DFT results

Pca2₁ ZrO₂ with 6.25% Al on cation sites, compensated by vacancies on 1.56% of O sites, (001) film, -3% biaxial strain, Zr₃₀Al₂O₆₃ SQS cell, homogeneous polarization switching via Pbcm with O crossing the cation planes
functional: GGA-PBEsol
remark: the same calculation in r2SCAN+rVV10 missed its lab check; real films switch at far lower fields
intrinsic coercive field from max. dE/dP along the path, forward switching: 14.1 MV/cm
ideal coercive field from the steepest point of the switching energy profile, backward: 10.8 MV/cm